DFT results

Task: estimate the PBE+D3(BJ) result for ordered In0.5Ga0.5S0.25Se0.75 in P3m1, trigonal (under biaxial strain of +2% in the (0001) plane).
Answer: energy difference ΔE with respect to the unstrained lattice 5.445 meV atom⁻¹ and mean biaxial stress (tension positive) 1.613 GPa

Task: estimate the GGA-PBEsol result for InGa5P3As3 in Pm, monoclinic (-3% [100] uniaxial strain).
Answer: lattice parameter a 6.678 angstrom, b 4.016 angstrom, c-axis lattice parameter 9.783 angstrom, ρ_calc 4.944 g cm⁻³, mean nearest-neighbor separation 2.377 angstrom and minimum first-shell distance around Ga 2.308 angstrom